Simulation summary

compound, space group, case, theory, remark, result
BaGdO2, "R-3m, #166", -, r2SCAN, -, density of states N(E) averaged over approximately E_F ± 0.2 eV 0.314 states/eV per atom; Fermi-surface average of v_F 6.012 10⁵ m/s; spin polarization near E_F -10.15 %; maximum local spin moment 6.760 μB
Mn2AuN, "R-3m, #166", "neutral V_N, relative to the pure elements, supercell of 28 atoms", PBEsol, -, formation enthalpy 2.0 eV
Bi4Sb2SeTe8, "Cm, #8", -, SevenNet-0+D3(BJ) (machine-learned potential), -, bulk elastic modulus 40 GPa
Fe5B2Si, I4/mcm, "C substituting for B, 1 in 8", PBEsol, doubtful: it relaxed to a cell whose proportions differ from the given one's by over 8%, density of states N(E) averaged over approximately E_F ± 0.4 eV 0.922 states/eV per atom; spin polarization near E_F -38.61 %; cell spin magnetic moment 30.73 μB; maximum local spin moment 1.896 μB
InAl4PAs4, "R3m, #160", "Ge_As (site 3 of 4), 1 out of 16", PBEsol, "doubtful: the moment doesn't fit the electron count, so bands are partly filled on this k-mesh", cell spin magnetic moment 0.555 μB; maximum local spin moment 0.073 μB
EuOF, R-3m, "(0001) surface, 6.4 Å film", PBEsol, -, mean NN distance 2.340 angstrom; extent of the slab's atomic coordinates along the surface normal 4.637 angstrom; shortest interatomic distance 2.312 angstrom
Cu2STe, I-42d, "(110) surface, 5.8 Å film", r2SCAN, -, specific surface energy 0.5 J/m²
Mg2Ti4CN, "P-3m1, #164", "P_C, 1 out of 4", vdW-DF-cx, -, density of states N(E) averaged over approximately E_F ± 0.4 eV 0.706 states/eV per atom
Ag2HfCl6, "P-31m, #162", "atomically thin sheet, 3-layer stack", optB88-vdW, doubtful: the cell may not be fully relaxed, ionization potential 7.2 eV
FePd6In, "P4/mmm, #123", "Ni_Fe, 1 out of 4", PBEsol+DMFT, -, maximum long-time d-shell magnetic moment in the paramagnetic phase 3.010 μB; largest instantaneous d-shell magnetic moment 3.120 μB
Ti6Rh7Al16, Fm-3m, "neutral Al vacancy (9-fold site), 29-atom cell, from the pure elements", PET-MAD-S 1.6 (machine-learned potential), -, formation enthalpy 2.6 eV
Rb2WF4Cl2, C2/m, "(010) surface, 9.2 Å film", r2SCAN, -, specific surface energy 0.3 J/m²